DFT results

threefold-coordinated oxygen vacancy adjacent to Mg in polar HfO2 at Δμ(O) = −2 eV / r2SCAN (Freysoldt) / depth of the first electron: 1.43 eV / correlation energy U: 0.480 eV / binding energy: 1.64 eV
LaIr2As2 (space group P4/nmm, No. 129), (112)-oriented surface / RPBE / adsorption energy of N by RPBE: 0.47 eV / adsorption energy of O by RPBE: 0.13 eV / adsorption energy of N less that of O by RPBE: 0.34 eV